Calculated properties

Within hybrid DFT (HSE06), monoclinic CeRuSn(001) in C2/m (14.4 Å thick film) (remark: doubtful: it includes the strain energy of another functional's geometry) is found to have a surface energy of 1.16 J m-2.
tetragonal HfZr2Zn3(110) in P4/mmm (11.6 Å thick film) was studied in DFT (r2SCAN), where its surface energy equals 1.90 J m-2.